InGaTe2, two-dimensional (2D) nanosheet, two layers, parallel, Te over Ga; vdW-DF-cx (remark: doubtful); CBM depth below vacuum 3.95 eV